[r²SCAN] Ta4Rh3 in P6/mmm: unscreened plasma energy of free electrons = 4.30 eV, least unscreened plasma energy over polarisations = 3.94 eV, lowest plasmon = 18.42 eV, plasmonic quality −ε1/ε2 at 633 nm = 0.02, sunlight absorbed by an opaque piece = 36 %, daylight through a 10 nm film = 13 %
[r²SCAN] GdPa2O6 in Immm: absorption of a small sphere in water (400 to 700 nm) = 0.77 μm²/μm³, absorption of a small sphere in water (700 to 1350 nm) = 6.4 μm²/μm³
[r²SCAN] Mg8Ag2In in C2/m, monoclinic: calculated band gap = 0.00 eV
[r2SCAN+U] chromium(III) arsenate in Imma, orthorhombic: bulk over shear modulus = 1.62, longitudinal sound speed = 6.75 km/s, transverse sound speed = 3.93 km/s, mean sound speed = 4.36 km/s, Debye temperature = 555 K, minimum lattice thermal conductivity = 1.5 W/(m K)